Calculated properties

r2SCAN shifted to the HSE06 gap gives SrHf(PO4)2 in P-3 a long-wavelength refractive index of 1.68, an ε_∞ of 2.82, a RI at 589 nm of 1.70, a long-wavelength birefringence of 0.036, a birefringence (λ = 589 nm) of 0.037 and an Abbe no. of 60.
r2SCAN meta-GGA predicts that Hg2PdF6 in P42/mnm has a θ_CW of -27 K.
r2SCAN meta-GGA predicts that Li2Cr2O7·2H2O in C2/c has a ΔH_f of -1.66 eV/atom.
r2SCAN meta-GGA predicts that Li3MnZr2Se6 in C2/m has a density of states at the Fermi level of 0.26 per eV per atom.
r2SCAN+U gives usovite-type Ba2CaCuV2F14 a magnetic moment of 0.15 μ_B/atom.
r2SCAN+rVV10 shifted to the HSE06 gap gives C15H9Br3N2O4S in P-1 a long-wavelength refractive index of 1.89, an ε_∞ of 3.58, a RI at 589 nm of 1.97, a long-wavelength birefringence of 0.416, a birefringence (λ = 589 nm) of 0.521 and an Abbe no. of 13.
r2SCAN meta-GGA gives Sc3Zr2Al3 in Immm a mean Bader charge on scandium atoms of 1.23 e, a mean Bader charge on zirconium atoms of 0.20 e and a mean Bader charge on aluminum atoms of -1.37 e.
r2SCAN+U+rVV10 gives CaCuCl4 in P21/c a saturation magnetic polarisation J_s of 0.081 T.
r2SCAN meta-GGA gives NiAs-type CuSn in P63/mmc a ρλ along the worst axis of 11.3 ×10⁻¹⁶ Ω m².
r2SCAN meta-GGA predicts that Pd8Pt2Al in C2/m has a 4d-projected electron count per Pd site in the occupied bands of 9.3, a centre of gravity of the occupied Pd 4d states with respect to the Fermi energy of -2.72 eV, a 5d-projected electron count per Pt site in the occupied bands of 9.0, a centre of gravity of the occupied Pt 5d states with respect to the Fermi energy of -2.96 eV, a 3p-projected electron count per Al site in the occupied bands of 1.9 and a centre of gravity of the occupied Al 3p states with respect to the Fermi energy of -3.92 eV.
r2SCAN meta-GGA predicts that Fe7SnN2 in P4/mmm has a d ln μ/d ln V of the magnetic moment μ of 0.60 and a B of 181 GPa.
r2SCAN+rVV10 predicts that C16H20Br6N6O2Re in P-1 has a magnitude of m_s(Re) with SOC of 1.92 Bohr magnetons and a spin contribution to the total magnetic moment with SOC of 2.94 μB per formula unit.